1. BN (space group F-43m), Y on B's site: DD-RSH-CAM distance from the Y atom to its nearest neighbour, N (charge +1) 1.94 Å, displacement of the Y atom from the lattice site (charge +1) 0.22 Å, distance from the Y atom to its nearest neighbour, N (charge 0) 1.95 Å, displacement of the Y atom from the lattice site (charge 0) 0.03 Å
2. ScAl7N8 (space group Cm), Y on Al's site, an ordered alloy, on the 2a site with 4 N neighbours at a mean 1.91 Å: DFT (r2SCAN) distance from the Y atom to its nearest neighbour, N (charge 0) 2.18 Å, displacement of the Y atom from the lattice site (charge 0) 0.06 Å
3. α-silicon nitride, Y$_{\mathrm{Si}}$, Wyckoff position 6c, coordinated by 4 N at an average distance of 1.74 Å: DD-RSH-CAM distance from the Y atom to its nearest neighbour, N (charge +3) 2.19 Å, displacement of the Y atom from the lattice site (charge +3) 2.13 Å, distance from the Y atom to its nearest neighbour, N (charge +2) 2.17 Å, displacement of the Y atom from the lattice site (charge +2) 2.02 Å, distance from the Y atom to its nearest neighbour, N (charge +1) 2.19 Å, displacement of the Y atom from the lattice site (charge +1) 1.96 Å
4. GaN (gallium nitride), Y$_{\mathrm{Ga}}$: hybrid DFT (HSE06) distance from the Y atom to its nearest neighbour, N (charge 0) 2.15 Å, displacement of the Y atom from the lattice site (charge 0) 0.04 Å